Calculated properties

TiV2Ru (space group F-43m) / AM05 / energy of formation -0.28 eV per atom
trigonal Ir2 Mg6 Rh1 (space group #164) / HSE06 / lowest optical phonon at the zone centre (negative if imaginary) 69.75 cm⁻¹
trigonal Ca1 I1 N1 Sr1 (space group #164) / PBEsol / energy of formation -1.30 eV per atom
SrMgO2 (space group P4/nmm), on the lattice of BaMgO2 / B3PW91 / calculated band gap 4.38 eV
monoclinic Ag1 Au2 Sr1 Zn2 (space group #12) / HSE06 / volume 21.1 Å³ per atom
rhombohedral barium carbonate (BaCO3) (space group #160), +1% biaxial strain in the (0001) plane / rev-vdW-DF2 / calculated smallest direct gap 4.892 eV
orthorhombic magnesium silicon arsenide (MgSiAs2) (space group #33) / LDA / mean electron mass 0.37 electron masses
monoclinic Ga1 Rb2 Se6 Tl1 (space group #8) / PET-OMat-S (machine-learned potential) (remark: doubtful: it relaxed to a cell whose proportions differ from the given one's by over 8%) / lowest optical phonon at the zone centre (negative if imaginary) -62.27 cm⁻¹
rhombohedral Ag2 Br6 Te1 (space group #148) / LDA / elastic constant C33 28.59 GPa / elastic constant C44 9.84 GPa / Poisson's ratio (Hill average) 0.326
211 MAX phase vanadium aluminum carbide, +3% uniaxial strain along [1-100] / r2SCAN / lowest optical phonon at the zone centre (negative if imaginary) 110.8 cm⁻¹
orthorhombic As1 Nb1 P1 Ta1 (space group #25) / HSE06 / volume 16.4 Å³ per atom
monoclinic Ag1 S2 Y1 (space group #10) / PBEsol / bulk modulus 62 GPa